Calculated properties

rev-vdW-DF2 gives COH(ads) on Mo(110) a shortest interfacial C–Mo bond, adsorbate C to surface Mo of 2.09 Å, a r(C–O) within the adsorbate of 1.37 Å and a r(O–H) within the adsorbate of 0.98 Å.

r2SCAN+rVV10 predicts that aniline adsorbed on bare β-Mo2N(001) (coverage 0.69 per nm², intact) (remark: the surface is metastable, as it has a lower form) has a closest bonding distance of adsorbate C to surface Mo of 2.24 Å and a largest-magnitude change in C-C bond length on adsorption (signed) of 0.105 Å.